Calculated properties

Calculations on Cd2Pb2SeTe3 (Fmm2) with PET-OMAD-S (machine-learned potential) yield a ΔEf of -0.25 eV atom⁻¹.